First-principles data

We ran GGA-PBEsol on a neutral Ga vacancy in GaAl₂PAs₂ [P3m1] (24-site supercell, all Δμ = 0 relative to the elemental phases) (remark: doubtful) and found that its formation energy is 3.31 eV.